Computed values

r2SCAN-D4//rev-vdW-DF2 gives solid Ti(C5Me5)(C3H3N2)3 (C3H3N2 has SMILES c1cn[n-]c1) (molecular crystal, space group C2/c, 4 formula units per primitive cell) (remark: the same calculation in rev-vdW-DF2 missed its lab check on differences between like compounds) an electronic sublimation energy (no vibrational corrections) of 131.8 kJ mol⁻¹, a molar enthalpy of sublimation at T = 298 K, taken as the electronic sublimation energy minus 2RT of 126.9 kJ mol⁻¹ and a D4 London dispersion contribution to the sublimation energy (no vibrations) of 84.2 kJ mol⁻¹.
PBE0-D4//rev-vdW-DF2 predicts that the sublimation of crystalline PbBr2 as intact molecules (chain structure, space group Pnma, 4 formula units per primitive cell) (remark: the same calculation in rev-vdW-DF2 missed its lab check on differences between like compounds) has an electronic sublimation energy (no vibrational corrections) of 191.4 kJ mol⁻¹, a solid-to-gas enthalpy change at 298 K of 186.6 kJ mol⁻¹ and a D4 London dispersion contribution to the sublimation energy (no vibrations) of 78.9 kJ mol⁻¹.
r2SCAN-D4//rev-vdW-DF2 gives solid Hf(C6H6NO)2(NMe2)2 (C6H6NO has SMILES Cc1cccc([O-])n1) (molecular crystal, space group P-1, 2 formula units per primitive cell, hypothetical packing copied from the Ti analogue) (remark: the same calculation in rev-vdW-DF2 missed its lab check on differences between like compounds) an electronic sublimation energy (no vibrational corrections) of 121.8 kJ mol⁻¹, a molar enthalpy of sublimation at T = 298 K, taken as the electronic sublimation energy minus 2RT of 116.9 kJ mol⁻¹ and a D4 London dispersion contribution to the sublimation energy (no vibrations) of 78.7 kJ mol⁻¹.
PBE0-D4//rev-vdW-DF2 gives solid C3H6F5NOSi (SMILES C[N+]1(C)O[Si-]1(F)(F)C(F)(F)F) (orthorhombic molecular crystal, Pnma (No. 62), Z = 4) (remark: the same calculation in rev-vdW-DF2 missed its lab check on differences between like compounds; the molecule's bonding changes as it leaves the crystal) an electronic sublimation energy (no vibrational corrections) of 65.6 kJ mol⁻¹, a solid-to-gas enthalpy change at 298 K of 60.5 kJ mol⁻¹ and a D4 London dispersion contribution to the sublimation energy (no vibrations) of 48.3 kJ mol⁻¹.
r2SCAN-D4//rev-vdW-DF2 gives the Ru(C5H5)2 crystal (orthorhombic molecular crystal, Pnma (No. 62), Z = 4) (remark: the same calculation in rev-vdW-DF2 missed its lab check on differences between like compounds) an electronic sublimation energy (no vibrational corrections) of 84.0 kJ mol⁻¹, a solid-to-gas enthalpy change at 298 K of 77.8 kJ mol⁻¹ and a D4 London dispersion contribution to the sublimation energy (no vibrations) of 48.9 kJ mol⁻¹.
r2SCAN-D4//rev-vdW-DF2 predicts that solid In(dmap)2(Me) (molecular crystal, space group P-1, Z = 2 in the primitive cell, hypothetical structure based on the Ga analogue) (remark: the same calculation in rev-vdW-DF2 missed its lab check on differences between like compounds) has an electronic sublimation energy (no vibrational corrections) of 99.0 kJ mol⁻¹, a molar enthalpy of sublimation at T = 298 K, taken as the electronic sublimation energy minus 2RT of 94.0 kJ mol⁻¹ and a D4 London dispersion contribution to the sublimation energy (no vibrations) of 60.9 kJ mol⁻¹.
r2SCAN+rVV10//rev-vdW-DF2 gives solid In(C6H14NS)2Cl (C6H14NS has SMILES CN(C)CC(C)(C)[S-]) (molecules packed in space group P212121, Z(primitive) = 4) (remark: the same calculation in rev-vdW-DF2 missed its lab check on differences between like compounds) an electronic sublimation energy (no vibrational corrections) of 137.5 kJ mol⁻¹ and a molar enthalpy of sublimation at T = 298 K, taken as the electronic sublimation energy minus 2RT of 132.6 kJ mol⁻¹.
r2SCAN+rVV10//rev-vdW-DF2 gives solid Zr(C5Me5)(CH6B)3 (CH6B has SMILES [BH3-]C) (molecular crystal, space group P43, 4 formula units per primitive cell) (remark: the same calculation in rev-vdW-DF2 missed its lab check on differences between like compounds) an electronic sublimation energy (no vibrational corrections) of 113.2 kJ mol⁻¹ and a molar enthalpy of sublimation at T = 298 K, taken as the electronic sublimation energy minus 2RT of 108.2 kJ mol⁻¹.
rev-vdW-DF2 predicts that solid Cr(CO)6 (molecular crystal, space group Pnma, 4 formula units per primitive cell) (remark: this method missed its lab check on differences between like compounds; this functional's sublimation energies depend on the pseudopotentials) has an electronic sublimation energy (no vibrational corrections) of 71.6 kJ mol⁻¹, a solid-to-gas enthalpy change at 298 K of 66.8 kJ mol⁻¹, a cohesive energy of the crystal relative to unrelaxed molecules of 71.8 kJ mol⁻¹ and a molecular relaxation energy (gas-phase minimum minus isolated molecule at its crystal geometry) of -0.2 kJ mol⁻¹.
r2SCAN-D4//rev-vdW-DF2 predicts that solid Nb(dmamp)2(NtBu)Cl (molecular crystal, space group P21/c, Z = 4 in the primitive cell, hypothetical structure based on the Ta analogue) (remark: the same calculation in rev-vdW-DF2 missed its lab check on differences between like compounds) has an electronic sublimation energy (no vibrational corrections) of 107.9 kJ mol⁻¹, a molar enthalpy of sublimation at T = 298 K, taken as the electronic sublimation energy minus 2RT of 102.9 kJ mol⁻¹ and a D4 London dispersion contribution to the sublimation energy (no vibrations) of 74.6 kJ mol⁻¹.
r2SCAN-D4//rev-vdW-DF2 gives solid Y(C8H17N2)3 (C8H17N2 has SMILES CC[N-]C(C)=NC(C)(C)C) (molecular crystal, space group P21/c, Z = 4 in the primitive cell, hypothetical structure based on the Gd analogue) (remark: the same calculation in rev-vdW-DF2 missed its lab check on differences between like compounds) an electronic sublimation energy (no vibrational corrections) of 135.5 kJ mol⁻¹, a molar enthalpy of sublimation at T = 298 K, taken as the electronic sublimation energy minus 2RT of 130.5 kJ mol⁻¹ and a D4 London dispersion contribution to the sublimation energy (no vibrations) of 97.2 kJ mol⁻¹.
rev-vdW-DF2 gives solid C12H26Br2GeN2 (SMILES CC1C(C)[N](C(C)(C)C)[Ge]([Br])([Br])[N]1C(C)(C)C) (disordered molecular solid treated as ordered, P21/c symmetry, primitive cell of 4 formula units, packing assumed from the corresponding silicon compound) (remark: this method missed its lab check on differences between like compounds; this functional's sublimation energies depend on the pseudopotentials) an electronic sublimation energy (no vibrational corrections) of 103.1 kJ mol⁻¹, a molar enthalpy of sublimation at T = 298 K, taken as the electronic sublimation energy minus 2RT of 98.2 kJ mol⁻¹, a cohesive energy of the crystal relative to unrelaxed molecules of 106.0 kJ mol⁻¹ and a molecular relaxation energy (gas-phase minimum minus isolated molecule at its crystal geometry) of -2.9 kJ mol⁻¹.
r2SCAN+rVV10//rev-vdW-DF2 gives the sublimation Al2(C9H10NO)2(Me)4(s) → Al2(C9H10NO)2(Me)4(g) (C9H10NO has SMILES [O-]C1CCCc2cccnc21) (molecular crystal, space group C2, 1 formula unit per primitive cell, an ordered model of a disordered crystal) (remark: the same calculation in rev-vdW-DF2 missed its lab check on differences between like compounds) an electronic sublimation energy (no vibrational corrections) of 185.7 kJ mol⁻¹ and a molar enthalpy of sublimation at T = 298 K, taken as the electronic sublimation energy minus 2RT of 180.8 kJ mol⁻¹.
PBE0-D4//rev-vdW-DF2 predicts that solid Zr(C6H6NO)2(NMe2)2 (C6H6NO has SMILES Cc1cccc([O-])n1) (molecular crystal, space group P-1, 2 formula units per primitive cell, hypothetical packing copied from the Ti analogue) (remark: the same calculation in rev-vdW-DF2 missed its lab check on differences between like compounds) has an electronic sublimation energy (no vibrational corrections) of 116.6 kJ mol⁻¹, a molar enthalpy of sublimation at T = 298 K, taken as the electronic sublimation energy minus 2RT of 111.7 kJ mol⁻¹ and a D4 London dispersion contribution to the sublimation energy (no vibrations) of 129.4 kJ mol⁻¹.
r2SCAN-D4//rev-vdW-DF2 predicts that solid W(C16H20)H2 (C16H20 has SMILES CC(C)(c1ccc[cH-]1)C(C)(C)c1ccc[cH-]1) (molecular crystal, space group C2/c, Z = 4 in the primitive cell, hypothetical structure based on the Mo analogue) (remark: the same calculation in rev-vdW-DF2 missed its lab check on differences between like compounds) has an electronic sublimation energy (no vibrational corrections) of 112.0 kJ mol⁻¹, a molar enthalpy of sublimation at T = 298 K, taken as the electronic sublimation energy minus 2RT of 107.0 kJ mol⁻¹ and a D4 London dispersion contribution to the sublimation energy (no vibrations) of 70.1 kJ mol⁻¹.
PBE0-D4//rev-vdW-DF2 predicts that solid Ca(C14H23)2(thf) (C14H23 has SMILES CC(C)c1cc(C(C)C)c(C(C)C)[cH-]1) (molecular crystal, space group C2/c, Z = 2 in the primitive cell, hypothetical structure based on the Sr analogue) (remark: the same calculation in rev-vdW-DF2 missed its lab check on differences between like compounds) has an electronic sublimation energy (no vibrational corrections) of 145.0 kJ mol⁻¹, a molar enthalpy of sublimation at T = 298 K, taken as the electronic sublimation energy minus 2RT of 140.0 kJ mol⁻¹ and a D4 London dispersion contribution to the sublimation energy (no vibrations) of 160.3 kJ mol⁻¹.
r2SCAN-D4//rev-vdW-DF2 predicts that solid Zn(tmeda)Cl2 (molecular solid, P21/c, 4 f.u. per primitive cell) (remark: the same calculation in rev-vdW-DF2 missed its lab check on differences between like compounds) has an electronic sublimation energy (no vibrational corrections) of 120.9 kJ mol⁻¹, a solid-to-gas enthalpy change at 298 K of 115.1 kJ mol⁻¹ and a D4 London dispersion contribution to the sublimation energy (no vibrations) of 47.3 kJ mol⁻¹.
r2SCAN+rVV10//rev-vdW-DF2 predicts that solid W(C5Me5)(C4H6)(NO) (C4H6 has SMILES C=CC=C) (molecular crystal, space group P21/c, 4 formula units per primitive cell, hypothetical packing copied from the Mo analogue) (remark: the same calculation in rev-vdW-DF2 missed its lab check on differences between like compounds) has an electronic sublimation energy (no vibrational corrections) of 125.9 kJ mol⁻¹ and a molar enthalpy of sublimation at T = 298 K, taken as the electronic sublimation energy minus 2RT of 121.0 kJ mol⁻¹.
r2SCAN+rVV10//rev-vdW-DF2 gives solid Zn(C19H27N2)(Me) (C19H27N2 has SMILES c1ccc([N-]C2CCCCC2)c(=NC2CCCCC2)cc1) (molecular solid, P-1, 4 f.u. per primitive cell) (remark: the same calculation in rev-vdW-DF2 missed its lab check on differences between like compounds) an electronic sublimation energy (no vibrational corrections) of 148.4 kJ mol⁻¹ and a molar enthalpy of sublimation at T = 298 K, taken as the electronic sublimation energy minus 2RT of 143.5 kJ mol⁻¹.
PBE0-D4//rev-vdW-DF2 gives the sublimation of crystalline Ga2Cl4H2 as intact molecules (molecular solid, C2/c, 2 f.u. per primitive cell) (remark: the same calculation in rev-vdW-DF2 missed its lab check on differences between like compounds) an electronic sublimation energy (no vibrational corrections) of 97.9 kJ mol⁻¹, a solid-to-gas enthalpy change at 298 K of 92.8 kJ mol⁻¹ and a D4 London dispersion contribution to the sublimation energy (no vibrations) of 89.2 kJ mol⁻¹.
r2SCAN+rVV10//rev-vdW-DF2 gives the sublimation 1/2 In2(NMe2)4(Me)2(s) → InC5H15N2(g) (disordered molecular solid treated as ordered, P21/c symmetry, primitive cell of 4 formula units, packing assumed from the corresponding gallium compound) (remark: the same calculation in rev-vdW-DF2 missed its lab check on differences between like compounds; the real compound may be bridged, and far less volatile) an electronic sublimation energy (no vibrational corrections) of 163.6 kJ mol⁻¹ and a molar enthalpy of sublimation at T = 298 K, taken as the electronic sublimation energy minus 2RT of 158.6 kJ mol⁻¹.
PBE0-D4//rev-vdW-DF2 predicts that the sublimation ZnCl2(s) → ZnCl2(g) (framework structure, space group P21/c, 12 formula units per primitive cell) (remark: the same calculation in rev-vdW-DF2 missed its lab check on differences between like compounds) has an electronic sublimation energy (no vibrational corrections) of 146.7 kJ mol⁻¹, a solid-to-gas enthalpy change at 298 K of 143.3 kJ mol⁻¹ and a D4 London dispersion contribution to the sublimation energy (no vibrations) of 49.9 kJ mol⁻¹.
PBE0-D4//rev-vdW-DF2 gives solid Hf(C6H10NO)2(NEt2)2 (C6H10NO has SMILES CN=C(C)C=C(C)[O-]) (molecular crystal, space group C2/c, Z = 2 in the primitive cell, hypothetical structure based on the Zr analogue) (remark: the same calculation in rev-vdW-DF2 missed its lab check on differences between like compounds) an electronic sublimation energy (no vibrational corrections) of 111.3 kJ mol⁻¹, a molar enthalpy of sublimation at T = 298 K, taken as the electronic sublimation energy minus 2RT of 106.3 kJ mol⁻¹ and a D4 London dispersion contribution to the sublimation energy (no vibrations) of 129.7 kJ mol⁻¹.
PBE0-D4//rev-vdW-DF2 gives solid Al(C9H19N)(C3HF6O)3 (C9H19N has SMILES CC1(C)CCCC(C)(C)N1, C3HF6O has SMILES [O-]C(C(F)(F)F)C(F)(F)F) (molecular crystal, space group P21/c, Z = 4 in the primitive cell, hypothetical structure based on the In analogue) (remark: the same calculation in rev-vdW-DF2 missed its lab check on differences between like compounds) an electronic sublimation energy (no vibrational corrections) of 108.2 kJ mol⁻¹, a molar enthalpy of sublimation at T = 298 K, taken as the electronic sublimation energy minus 2RT of 103.2 kJ mol⁻¹ and a D4 London dispersion contribution to the sublimation energy (no vibrations) of 110.6 kJ mol⁻¹.